DFT results

| Crystal | Case | Theory | Remark | Average Cl–Mg ICOHP of added Cl bonded to 2 Mg [eV] | Mean chlorine–magnesium bond order (ICOBI) for added chlorine bound to 2 Mg |
|---|---|---|---|---|---|
| MgO(100), bare before modification, with each of 0.7 O per nm² replaced by 2 Cl | 1.41 nm² slab cell | r2SCAN+rVV10 | from a provisional projection | -1.16 | 0.16 |